Calculated properties

hexagonal ZrSe2 (space group P6_3mc), at the lattice parameters of TiSe2 by DFT-LDA → lowest optical phonon frequency at Γ (imaginary shown as negative) 32.12 cm-1
orthorhombic CuAu2Pt (space group Cmmm) by EAM (force field) → lowest optical phonon frequency at Γ (imaginary shown as negative) 37.44 cm-1
HgMg3S4 (space group R3m) by GGA-PBEsol → lowest optical phonon frequency at Γ (imaginary shown as negative) 30.38 cm-1
Ti5Au (space group Cmmm) by HSE → lowest optical phonon frequency at Γ (imaginary shown as negative) 101.5 cm-1